According to PBEsol on HSE06 geometries, Ga on Si's site next to N on O's site in α-quartz SiO2 (P3221) (charge +1, spin 1/2, about C1 symmetry, nucleus: O with 1 N at 1.33 Å and 1 Si at 1.73 Å, 1.33 Å from the atom with the most spin) has an isotropic ¹⁷O hyperfine coupling a of -15.0 MHz, an axial ¹⁷O hyperfine coupling b (A∥ = a + 2b) of -49.8 MHz, a quadrupole coupling eQVzz/h of ¹⁷O of -12.4 MHz and a net spin on the atom (in its Voronoi cell) of 0.286 electrons.
At the RPBE level, H at the 70° (10 -6 -4 1)/(8 -6 -2 -9) asymmetric GB in hcp Ru (lowest arrangement found, 7.94 solute atoms per nm²) (remark: not checked against measurements; the solute changed the boundary's structure; a lower structure may exist) shows a segregation energy from its most stable site in bulk Ru (negative if bound) (mean per solute atom) of -0.32 eV.